Task: estimate the LDA result for VSi (space group Fm-3m).
Answer: atomic volume 13.8 Å3/atom

Q: What does vdW-DF-C09 give for alpha-MgH2 (space group P42/mnm)?
A: The hole effective mass (harmonic mean over directions) is 0.962 mₑ.